According to DFT-r2SCAN, orthorhombic KBe$_2$PH$_2$ [#63] has a calculated minimum direct band gap of 3.11 eV.

At the DFT-HSE06 level, orthorhombic C$_6$H$_9$FO$_4$ [#19] shows a calculated minimum direct band gap of 5.98 eV and a calculated band gap including spin-orbit coupling of 5.98 eV.

At the DFT-HSE06 level, rhombohedral SrTh(BO$_3$)$_2$ [#148] shows a calculated minimum direct band gap of 6.38 eV, a calculated band gap including spin-orbit coupling of 6.33 eV and a calculated lowest direct energy gap with spin–orbit effects of 6.33 eV.

According to r2SCAN+rVV10, monoclinic CuSO$_4$·3H$_2$O [#9] has a calculated minimum direct band gap of 1.58 eV.